Crystal, Space group, Theory, Position of the reflectivity dip [nm], dip reflectance [%]
Y4Rh3Pd, P4/mmm, DFT (r2SCAN), 450, 34
AuHf₂, I4/mmm, DFT (r2SCAN), 490, 48